First-principles data

MgGe2O5 (space group Cmcm) was studied in DFT-LDA, where its hole effective mass (harmonic mean over directions) equals 2.160 mₑ.
the sodium lithium zinc selenide NaLiZnSe2 (space group P3m1) was studied in TASK, where its hole effective mass (harmonic mean over directions) equals 0.738 mₑ.
Within vdW-DF-cx, the scandium indium yttrium nitride Sc2In2YN5 (space group R3m) is found to have a hole effective mass (harmonic mean over directions) of 0.420 mₑ.
Be2Cd2SeS3 (space group Pm) was studied in DFT (PBEsol) (remark: doubtful), where its hole effective mass (harmonic mean over directions) equals 0.480 mₑ.
Ag2Al2Se3S (space group C2) was studied in optPBE-vdW (remark: doubtful), where its hole effective mass (harmonic mean over directions) equals 0.478 mₑ.
Sr2SnS3Se (space group Ama2) was studied in DFT (r2SCAN), where its hole effective mass (harmonic mean over directions) equals 1.617 mₑ.
Within hybrid DFT (HSE06), Pb4SSe2Te (space group Cmmm) (remark: doubtful) is found to have a hole effective mass (harmonic mean over directions) of 0.130 mₑ.
the calcium cadmium zinc oxide CaCdZnO3 (space group P2_1/m) was studied in DFT (PBEsol) (remark: doubtful), where its hole effective mass (harmonic mean over directions) equals 1.390 mₑ.